Calculated properties

Pd3Cu [Pmmm] by AM05 => DOS near E_F (about ±0.2 eV) 1.387 states/eV per atom, Fermi velocity averaged over the Fermi surface 2.391 10⁵ m/s
W2MoCrN4 [No. 164], -3% uniaxial strain along [0001], other dimensions held by DFT-PBEsol (remark: doubtful: the average over energy may be far from the value at the Fermi level itself, and can even change the other way) => DOS near E_F (about ±0.2 eV) 0.435 states/eV per atom
zinc-blende FeN [F-43m] by DFT-r2SCAN => DOS near E_F (about ±0.2 eV) 0.538 states/eV per atom, Fermi velocity averaged over the Fermi surface 4.145 10⁵ m/s
Au3Ag2In2Sn3 [No. 6], at 6 GPa by DFT-PBEsol => DOS near E_F (about ±0.2 eV) 0.347 states/eV per atom